DFT results

- KGaGeS4 in P21: DFT-r2SCAN net spin moment 0.00 Bohr magnetons per atom